At the DFT-r2SCAN level, BaCa4Ag5 (P4/mmm) shows a unscreened plasma energy of free electrons of 4.79 eV, a least unscreened plasma energy over polarisations of 4.26 eV, a lowest plasmon of 7.13 eV, a plasmonic quality −ε1/ε2 at 633 nm of 0.50, a sunlight absorbed by an opaque piece of 33 % and a daylight through a 10 nm film of 44 %.

According to DFT-r2SCAN, Cs3KRe2O8 (C2/m, #12) has a hole mass (along b) of 5.6 m_e.

At the DFT-r2SCAN level, MgNiIn3 (P21/m, #11) shows a quadrupole coupling size (Ni) of 3.54 MHz and a highest NQR line (Ni) of 1.82 MHz.

According to DFT-r2SCAN, B2 ZrZn has a net moment of 0.0 μB per atom.

According to r2SCAN+rVV10, C12H18O4 (Cc, #9) has a calculated least direct gap of 3.83 eV.

At the DFT-r2SCAN level, Cu5Au4Zn (C2/m, #12) shows a calculated band gap with spin-orbit coupling of 0.00 eV.

At the DFT-r2SCAN level, CaAg6Sn2 (P4/mmm, #123) shows a field gradient Vzz (Ca) of 0.59 ×10²¹ V/m², a field gradient's asymmetry (Ca) of 0.00, a quadrupole coupling size (Ca) of 0.583 MHz, a highest NQR line (Ca) of 0.125 MHz, a field gradient Vzz (Sn) of 9.82 ×10²¹ V/m² and a field gradient's asymmetry (Sn) of 0.00.

According to DFT-r2SCAN, TaCoAl (P-62m, #189) has a bulk modulus of 198 GPa.

According to DFT-r2SCAN, Ca5As3F (I4/mcm) has a mean electron mass of 0.65 electron masses.

At the DFT-r2SCAN level, LaCu2O4 (C2/c, #15) shows an energy above hull of 0.0 meV/atom and a density of 6.51 g/cm³.

At the r2SCAN+U+rVV10 level, Fr2FeCl6 (Fm-3m) shows a net moment of 0.4 μB per atom.

According to r2SCAN+U+rVV10, Rb2MnI6 (Fm-3m, #225) has an interband ε2 (3 eV) of 0.87 and an interband ε2 (5 eV) of 0.74.